Simulation summary

[r2SCAN+rVV10] Bi2OCl2F2 (space group P21/m): theoretical least direct gap = 3.32 eV
[HSEsol] hexagonal LuHSe (space group P6₃/mmc, No. 194): net moment = 0.00 μB/atom
[DFT-HSE06] YCuSe2 (space group C2/m): net moment = 0.00 μB/atom
[HSEsol] monoclinic La₂IBr₂ (space group C2/m, No. 12): energy of formation = -1.69 eV/atom
[DFT-r2SCAN] monoclinic KBi₃O₄F₂ (space group Cm, No. 8): net moment = 0.00 μB/atom
[r2SCAN+rVV10] orthorhombic Rb₃VCl₅ (rubidium vanadium chloride) (space group Cmcm, No. 63): energy of formation = -2.10 eV/atom
[DFT-r2SCAN] tetragonal ZrCr₄P₂ (zirconium chromium phosphide) (space group P4₂/mnm, No. 136): density = 6.32 g/cm³, energy above competing phases = 51 meV/atom, cohesive energy = 4.34 eV/atom, states at Fermi level = 0.08 per eV per atom
[DFT-PBE] Ta2NCl2 (space group P-3m1): net moment = 0.00 μB/atom
[r2SCAN+D4] orthorhombic Te₂SO₇ (space group Pmn2₁, No. 31): theoretical least direct gap = 4.10 eV
[DFT-PBE] cubic Ni₆Ga₂B (nickel gallium boride) (space group Fm3̄m, No. 225): energy of formation = -0.33 eV/atom
[DFT-r2SCAN] monoclinic AgSnF₈ (silver tin fluoride) (space group Cc, No. 9): net moment = 0.00 μB/atom
[r2SCAN+rVV10] orthorhombic NaCuTe (sodium copper telluride) (space group Pnma, No. 62): shear modulus = 21.6 GPa, Young's modulus = 56.3 GPa